Calculated properties

According to r2SCAN+rVV10, monoclinic K3O(N3) [No. 9] has a formation energy from the elements of -0.6 eV per atom.
According to HSE06, rhombohedral LaBiOSe2 [No. 166] has a computed energy band gap of 1.7 eV.
At the r2SCAN+rVV10 level, tetragonal magnesium zinc beryllium telluride (MgZn2BeTe4) [No. 82] shows a volume of 28 Å3/atom.
At the r2SCAN level, orthorhombic sodium rhodium hydride (Na3RhH4) [No. 71] shows a volume of 12 Å3/atom.
According to r2SCAN, Pb(OH)3 [R3] has a calculated density of 5.56 g cm⁻³, a ΔE vs. competing phases of 39 meV atom⁻¹ and an E_coh per atom of 3.65 eV per atom.
At the r2SCAN+U level, Na2Sr3V2F12 [C2/m] shows a magnetic moment of 0.0 μ_B/atom.
According to r2SCAN+rVV10, BiCd2I7 [C2] has a volume of 48 Å3/atom.
According to r2SCAN, LuAgAs2 [P4/nmm] has a formation energy from the elements of -0.8 eV per atom.
According to r2SCAN, tetragonal plutonium(III) oxyfluoride (PuOF) [No. 129] has a magnetic moment of 0.0 μ_B/atom.
According to r2SCAN+U, monoclinic zinc manganese iron oxide (ZnMn4Fe2O7) [No. 5] has a maximum magnetic moment on an individual atom of 4.21 μB, a spontaneous magnetization of 0.00 T and a ferromagnetic stabilization energy relative to the lowest competing magnetic order of -46 meV per magnetic atom.
According to HSE06, TlScAlF7 [Pm] has a computed energy band gap of 5.4 eV.
At the PET-MAD, by classical dynamics at 300 K level, monoclinic GaAl(PO4)2 [No. 5] (temperature: 800) shows a linear CTE at 300 K (MD, universal potential) of 26.4 10⁻⁶/K.
At the r2SCAN level, orthorhombic TlSrLaCuO5 [No. 39] shows a calculated density of 7.56 g cm⁻³, a ΔE vs. competing phases of 2 meV atom⁻¹ and an E_coh per atom of 5.00 eV per atom.
According to r2SCAN, CsCuSO4 [F-43m] has a formation energy from the elements of -1.4 eV per atom.
According to HSEsol, K2AgI3 [Pnma] has a computed smallest valence-to-conduction band separation at the same k-point of 3.66 eV, a calculated density of 4.13 g cm⁻³ and a ΔE vs. competing phases of -3 meV atom⁻¹.
According to r2SCAN, trigonal CaRhTeO6 [No. 149] has a calculated density of 5.22 g cm⁻³, a ΔE vs. competing phases of 15 meV atom⁻¹ and an E_coh per atom of 4.59 eV per atom.
According to r2SCAN, SrIr2SiAs [P4/nmm] has a magnetic moment of 0.0 μ_B/atom.
According to r2SCAN+rVV10, harmonic, vacancy-ordered double perovskite cesium hexaiodotellurate has a lowest zone-center optical phonon frequency from r2SCAN (imaginary modes shown as negative) of 16 cm⁻¹, an ω_max(Γ) (r2SCAN, no LO-TO splitting) of 160 cm⁻¹, a lowest cell-doubling phonon frequency (r2SCAN, negative if imaginary) of 17 cm⁻¹, a frequency of the most unstable phonon mode from r2SCAN (negative, or 0 if all modes are stable) of 0 cm⁻¹, a highest lattice vibrational frequency from the r2SCAN meta-GGA of 180 cm⁻¹ and a r²SCAN mean phonon frequency of 66 cm⁻¹.
According to r2SCAN+U, orthorhombic barium gadolinium nickel oxide (BaGd2NiO5) [No. 71] has a magnetic moment of 0.0 μ_B/atom.
At the r2SCAN level, Mg6Pb2Si [Immm] shows a shear modulus μ of 37 GPa and a Young's modulus E of 88 GPa.
According to HSE06, tetragonal strontium diiodide (SrI2) [No. 87] has a computed energy band gap of 5.1 eV.
According to r2SCAN+U, triclinic cesium nickel gold oxide (Cs2NiAuO4) [No. 2] (remark: the magnetic order is undecided) has a magnetic moment of 0.1 μ_B/atom.
According to PBE, trigonal titanium carbide (Ti3C) [No. 164] has a volume of 14 Å3/atom.
At the HSE06 level, orthorhombic aluminium arsenite (AlAsO3) [No. 62] shows a computed energy band gap of 4.8 eV.